Simulation summary

[DFT (LDA)] Sb2TeSe2 (C2/m) (remark: doubtful: it includes the strain energy of another functional's geometry): energy of mixing from Sb2Te3 and Sb2Se3 in the R-3m structure = -7.702 meV/atom